{"formula": "Ba2Zr3S8", "sg": "C2/m", "case": "(42-1) surface", "xc": "r2SCAN", "surface formation energy [J m⁻²]": 0.46}
{"formula": "magnesium vanadium oxide (Mg4VO5)", "sg": "C2/m", "case": "temperature: 300", "xc": "Boltzmann equation in r²SCAN+U", "mean relative phonon linewidth at room temperature (r2SCAN+U) [%]": 0.7, "off-diagonal share of the phonon thermal conductivity at room temperature in an r2SCAN+U BTE calculation [%]": 1.82}
{"formula": "SnSb2Te3", "sg": "P3m1", "xc": "r2SCAN", "magnetic moment per atom [μB per atom]": 0.00}
{"formula": "SrIn4 intermetallic", "sg": "C2/m", "xc": "r2SCAN", "cell volume per atom [Å^3/atom]": 28.5}
{"formula": "chalcopyrite CuAlS2", "xc": "r2SCAN", "lattice thermal conductivity κ_a at room temperature from r2SCAN BTE calculations [W m-1 K-1]": 7.02, "κ_ph(300 K) parallel to b from the Peierls–Boltzmann equation at the r²SCAN level [W m-1 K-1]": 7.02, "κ_L along c at room temperature (r2SCAN-BTE) [W m-1 K-1]": 6.85, "phonon mean free path at 50% cumulative lattice thermal conductivity at room temperature (BTE, r2SCAN) [nm]": 310.9, "r2SCAN-BTE orientationally averaged lattice thermal conductivity at room temperature in the isotopically pure limit [W m-1 K-1]": 6.99, "τ_4ph⁻¹/τ_tot⁻¹ for heat-carrying modes (r2SCAN-BTE, T = 300 K) [%]": 15.1}
{"formula": "iron cobalt germanide (Fe5Co6Ge)", "sg": "Immm", "xc": "r2SCAN", "cell volume per atom [Å^3/atom]": 11.5}
{"formula": "Cs3Ag7 intermetallic", "sg": "Cmmm", "xc": "phonons alone in r²SCAN, at 300 K", "r2SCAN electron mean free path at room temperature, including any spin-orbit correction [nm]": 8.5, "ρ_ph(300 K) from r2SCAN with any SOC correction [micro-ohm cm]": 50.32}
{"formula": "Gd4Si3", "sg": "I-43d", "xc": "r2SCAN", "remark": "the magnetic order is undecided", "maximum on-site magnetic moment [μB]": 7.10, "magnetization [T]": 0.00, "absolute spin polarisation at the Fermi level [%]": 0.00, "ferromagnetic stabilization energy relative to the lowest competing magnetic order [meV per magnetic atom]": -15}
{"formula": "magnesium zirconium nitride (MgZr4N5)", "sg": "I4/m", "xc": "r²SCAN, from the optical spectrum", "free-carrier plasma frequency ω_p [eV]": 5.86}
{"formula": "D019 Ti3Al", "xc": "G0W0 from r²SCAN", "G0W0 quasiparticle lifetime of electrons 2 eV above the Fermi level [fs]": 3.8, "inelastic mean free path (IMFP) of 2 eV electrons from G₀W₀ [nm]": 0.9, "inelastic mean free path (IMFP) of 5 eV electrons from G₀W₀ [nm]": 0.3, "quasihole lifetime at 2 eV from one-shot GW [fs]": 2.6, "hot-hole inelastic mean free path λ_h at 2 eV from one-shot GW [nm]": 0.6}
{"formula": "zirconium niobium oxide (ZrNb2O7)", "sg": "Pa-3", "xc": "HSE06", "calculated band gap E_g [eV]": 5.20}
{"formula": "lutetium scandium nitride (LuScN2)", "sg": "R-3m", "case": "(10-14) face", "xc": "r2SCAN", "ionization potential (IP) [eV]": 3.42}
{"formula": "copper tin tungsten selenide (Cu6SnWSe8)", "sg": "F-43m", "xc": "HSE06 with spin-orbit coupling where it matters, at 300 K", "hole density-of-states effective mass (HSE06) [mₑ]": 1.36}
{"formula": "Hf2B3", "sg": "Cmcm", "xc": "r2SCAN", "theoretical density [g cm⁻³]": 11.67, "E_compound − E_competing phases [meV per atom]": 7, "cohesive energy (E_coh) [eV per atom]": 7.21, "D(E_F) [per eV per atom]": 0.23}
{"formula": "Na8Si7O18", "sg": "R-3c", "xc": "r2SCAN", "cell volume per atom [Å^3/atom]": 11.1}
{"formula": "Ta3Sn intermetallic", "sg": "Pm-3n", "case": "(210) face", "xc": "r2SCAN", "work function Φ [eV]": 4.32}